Computed values

a-InGaZnO4, Ga atom (bonded to 5 O; 3.89 Å from the defect) at an O vacancy holding two H (charge 0; as two H on metals; the missing O was bonded to 3 In and 1 Zn; nearest metals Zn at 1.9 Å, In at 2.2 Å, In at 2.2 Å, In at 2.3 Å and Zn at 3.0 Å); LAK on r2SCAN geometries (remark: such values missed their lab check; a learned potential made the glass); ⁷¹Ga quadrupole coupling C_Q (eQV_zz/h): -9.2 MHz